First-principles data

| Compound | Case | Functional | Remark | Zn 2p chemical shift in binding energy, referenced to the average of all Zn sites in the defect-free film [eV] |
|---|---|---|---|---|
| amorphous mixed oxide of indium, gallium and zinc in the atomic proportions 1:4:1 | Zn atom (with a share of the trapped electrons; neighbours O at 2.00, 2.00, 2.23 and 2.39 Å; nearest metal Ga at 2.33 Å; 2.39 Å from the defect) at interstitial H (charge -1; as a hydroxyl; nearest metals Zn at 2.4 Å, Ga at 2.5 Å, Zn at 2.6 Å, Ga at 2.6 Å and In at 3.1 Å) | LAK ΔSCF on r2SCAN geometries | not checked against measurements; a learned potential made the glass; metals trap two of the electrons, and in HSE06 such forms are almost never as stable as charge +1; includes a lasting rearrangement of the glass; without the cell's charged background, about 0.2 eV higher per unit of positive charge | -0.14 |